Formula  System  Functional  Remark  log10 of the first-order rate constant for reaction of the adsorbed species, in s⁻¹, at 400 °C
a-SiO₂ with an OH site density of 4.1 sites/nm²  reaction O-[C5H13O2Si]* + MoO2Cl2 → O-MoOCl2(O[C5H13O2Si])* at a full inhibitor layer of trimethoxy(propyl)silane (bound by Si(nPr)(OMe)3 + H* → SiC5H13O2* + CH4O; 2.8 per nm²), 1.45 nm² cell, gas at 10 Pa  transition-state theory on HSE06-D3(BJ)//r²SCAN+rVV10  not checked against measurements; one patch of a glass that a learned potential made; the slab has a lower form; with estimated vibrations  2.1